AlH2(iPr-amd) adsorbed on Al/Co-terminated CoAl(110), iPr-amd: N,N'-diisopropylacetamidinate / optB88-vdW//rev-vdW-DF2 (remark: the same calculation in rev-vdW-DF2 missed its lab check) / ΔE_ads (negative for stable adsorption): -3.86 eV / formation energy w.r.t. Al(s) + CH4(g) + NH3(g) + H2(g): 2.08 eV
I(ads) on Si-precovered, Si-terminated C54-TiSi2(111) (17.6 Si adatoms per nm²), supercell area of 1.36 nm² / RPBE//rev-vdW-DF2 (remark: the same calculation in rev-vdW-DF2 missed its lab check on clean surfaces; the surface itself rearranges; the layer rearranges into a lower form than its reference; the layer has a lower arrangement that the search missed; the search may have missed a lower arrangement of the layer) / ΔE_ads (negative for stable adsorption): -2.37 eV / adsorption energy difference from the bare surface (positive if weaker): -0.40 eV
β-Si3N4(0001) with 6.0 Cl and 6.0 NH per nm² and adsorbed SiCl4, molecular adsorbate, areal density 0.67 nm⁻² / RPA+rSE@PBEsol//r2SCAN+rVV10 (remark: not checked against measurements) / binding energy to the surface (negative if bound): -0.31 eV
CH3 on Ir(111) / r2SCAN+rVV10//rev-vdW-DF2 (remark: the same calculation in rev-vdW-DF2 missed its lab check) / ΔE_ads (negative for stable adsorption): -2.16 eV / energy of formation from CH4(g) and H2(g): 0.19 eV
O2 on C2H5/Ru(0001) at a precoverage of 5.9 C2H5/nm², supercell area of 1.02 nm² / rev-vdW-DF2 (remark: this method missed its lab check on clean surfaces; an adsorbed state may be short-lived) / ΔE_ads (negative for stable adsorption): -1.90 eV
Co(CO)3(NO) adsorbed on the fluorinated m-HfO2(-111) surface with a surface F density of 18.3 nm⁻², molecular adsorbate, areal density 0.76 nm⁻² / r2SCAN+rVV10 (remark: not checked against measurements; the surface is metastable, as it has a lower form) / binding energy to the surface (negative if bound): -0.59 eV
Al(CH3CH(CH2)CH3)2(acac) on Al/Rh-terminated RhAl(110), acac: acetylacetonate / RPBE//rev-vdW-DF2 (remark: the same calculation in rev-vdW-DF2 missed its lab check) / ΔE_ads (negative for stable adsorption): 1.01 eV / formation energy w.r.t. Al(s) + CH4(g) + H2O(g) + H2(g): 11.93 eV
MeOH adsorbed on Mo(110), with half a layer of O in threefold hollows (2×1), molecular adsorbate, areal density 0.89 nm⁻² / r2SCAN+rVV10 (remark: not checked against measurements) / binding energy to the surface (negative if bound): -1.02 eV
CO adsorbate on a clean In0.5Ga0.5As(110) substrate, molecular adsorbate, areal density 0.69 nm⁻² / r2SCAN+rVV10 (remark: this method missed its lab check; the alloy is an ordered stand-in) / binding energy to the surface (negative if bound): -0.45 eV
MoF3 on a tetragonal MoSi2(110) surface terminated by both Mo and Si atoms / RPBE//rev-vdW-DF2 (remark: the same calculation in rev-vdW-DF2 missed its lab check) / ΔE_ads (negative for stable adsorption): -2.77 eV / ΔE_f (vs. Mo(s), HF(g), H2(g)): -1.82 eV
SiHMe3 adsorbed on α-quartz SiO2(0001) with 9.7 geminal silanols per nm², molecular adsorbate, areal density 0.70 nm⁻² / ωB97M-V//r2SCAN+rVV10 (remark: the same calculation in r2SCAN+rVV10 missed its lab check) / binding energy to the surface (negative if bound): -0.43 eV
HCl/GaN(10-10)-(NH2,H) with one NH2 on every top Ga and one H on every top N, molecular adsorbate, areal density 1.01 nm⁻² / r2SCAN+rVV10 (remark: not checked against measurements; at best metastable, as a reacted form is lower in r2SCAN+rVV10) / binding energy to the surface (negative if bound): -0.21 eV
H2O adsorbed on Si-terminated NiSi2(111) / RPBE//rev-vdW-DF2 (remark: the same calculation in rev-vdW-DF2 missed its lab check) / ΔE_ads (negative for stable adsorption): 0.05 eV
CH2F2 adsorbed on bare anatase TiO2(101), coverage 0.86 per nm², intact / rev-vdW-DF2//r2SCAN+rVV10 (remark: not checked against measurements) / binding energy to the surface (negative if bound): -0.44 eV
atomic O adsorbed on fluorinated α-Al2O3(1-102), with 8.2 terminal F and 8.2 bridging F per nm², coverage of 0.82 nm⁻² / rev-vdW-DF2//r2SCAN+rVV10 (remark: not checked against measurements; the gap nearly closes, so it's sensitive to the cell and method; the surface is metastable, as it has a lower form; a bond of the surface opens) / binding energy to the surface (negative if bound): -1.14 eV / adsorption energy per half O2 molecule consumed, free O2 as reference: 1.94 eV
Si2H6 adsorbed on the fluorinated m-ZrO2(-111) surface with a surface F density of 18.0 nm⁻², molecular adsorbate, areal density 0.75 nm⁻² / rev-vdW-DF2//r2SCAN+rVV10 (remark: not checked against measurements; the surface is metastable, as it has a lower form) / binding energy to the surface (negative if bound): -0.35 eV
HfCp(NMe2)3 adsorbed on bare NiSi(010), in the setting Pnma, whose b is the shortest axis, molecular adsorbate, areal density 0.44 nm⁻² / rev-vdW-DF2 (remark: not checked against measurements; the thin slab distorts; the surface is metastable, as it has a lower form) / binding energy to the surface (negative if bound): -2.01 eV
adsorbed Mo(CO)6 on hydroxylated bixbyite-type Y2O3(111), 3.1 bridging OH/nm², molecular adsorbate, areal density 0.52 nm⁻² / ωB97M-V//r2SCAN+rVV10 (remark: not checked against measurements; a bond of the surface opens) / binding energy to the surface (negative if bound): -1.37 eV
AlH3(N(CH3)3) adsorbed on Al-terminated RuAl(100) precovered with 14.9 Al per nm², supercell area of 1.07 nm² / optB88-vdW//rev-vdW-DF2 (remark: the same calculation in rev-vdW-DF2 missed its lab check on clean surfaces; a bond is so stretched that an adsorbate may be little more than its pieces; an adsorbed state may be short-lived; the layer is metastable) / ΔE_ads (negative for stable adsorption): -1.10 eV / adsorption energy difference from the bare surface (positive if weaker): 0.98 eV
atomic Br adsorbed on Si0.5Ge0.5(100)-(2×1), with one H on each dimer atom, coverage of 0.82 nm⁻² / HSE06-D3//r2SCAN+rVV10 (remark: not checked against measurements; one random arrangement of the alloy; a bond of the surface opens) / binding energy to the surface (negative if bound): -1.74 eV / adsorption energy per half Br2 molecule consumed, free Br2 as reference: -0.59 eV
SiH3(NMe2) adsorbed on bare GaAs(110), molecular adsorbate, areal density 0.74 nm⁻² / RPBE-D3//r2SCAN+rVV10 (remark: the same calculation in r2SCAN+rVV10 missed its lab check) / binding energy to the surface (negative if bound): -0.65 eV
SiHBr3 on the Si-terminated (10-12) surface of TaSi2 / r2SCAN+rVV10//rev-vdW-DF2 (remark: the same calculation in rev-vdW-DF2 missed its lab check) / ΔE_ads (negative for stable adsorption): -0.51 eV / formation energy w.r.t. HBr(g) + SiH4(g) + H2(g): -2.91 eV
HCOOH adsorbed on Cu(111) / r2SCAN+rVV10//rev-vdW-DF2 (remark: the same calculation in rev-vdW-DF2 missed its lab check) / ΔE_ads (negative for stable adsorption): -0.62 eV / formation energy w.r.t. H2O(g) + CH4(g) + H2(g): 1.63 eV
Si2H6 on the TiN(111) surface with a full monolayer of O substituting for the next N layer, molecular adsorbate, areal density 1.08 nm⁻² / rev-vdW-DF2 (remark: not checked against measurements; an idealized termination; at best metastable, as a reacted form is lower in r2SCAN+rVV10) / binding energy to the surface (negative if bound): -0.28 eV